{"compound": "pseudomorphic Si/Si0.75Ge0.25(001)", "system": "Si atom (bonded to 3 Si at 2.36 Å and 1 Ge at 2.40 Å; 4.1 Å from the defect's centre; 7.6 Å into the Si0.75Ge0.25 from the interface) at interstitial H (charge +1; 8.2 Å into the Si0.75Ge0.25 from the interface) in a stack", "method": "PBEsol ΔSCF on HSE06 geometries", "remark": "atoms' shifts narrowly missed their lab check; one small model of the interface; the frozen core made Si's shifts 12% too large in test molecules", "core-level Si 2p binding-energy shift (relative to the same atom without the defect) [eV]": 0.23, "initial-state part of the Si 2p shift (relative to the same atom without the defect) [eV]": 0.25, "final-state (screening) part of the Si 2p shift (relative to the same atom without the defect) [eV]": -0.02}
{"compound": "initially bare SrO-terminated tetragonal SrTiO3(001) surface with 2 Br in place of each of 2.5 O per nm²", "system": "1.21 nm^2 surface supercell", "method": "HSE06//r²SCAN+rVV10", "remark": "a rebuilt layer, which a real surface needn't reach", "highest occupied level of the slab's upper half (relative to vacuum) [eV]": -7.48, "lowest unoccupied level of the slab's upper half (relative to vacuum) [eV]": -4.15}
{"compound": "beta-trisilicon tetranitride", "space_group": "P6_3/m", "system": "Al–Ti complex (Al_Si–Ti_Si), charge 0, spin 1/2, about C1 symmetry, nucleus: Si with 4 N at 1.72 to 1.77 Å, 1.77 Å from the atom with the most spin, the higher in isotropic coupling's size of 2 such", "method": "r²SCAN on HSE06 geometries", "remark": "the isotropic part lacks core polarization", "isotropic ²⁹Si hyperfine coupling a [MHz]": 23.0, "axial ²⁹Si hyperfine coupling b (A∥ = a + 2b) [MHz]": 0.17}
{"compound": "cobalt metal", "space_group": "Fm-3m", "system": "suspended (111)-oriented film, 3 nm in thickness,, 15-layer slab", "method": "DFT-PBEsol", "remark": "this method missed its lab check on elements' work functions", "work function [eV]": 5.18}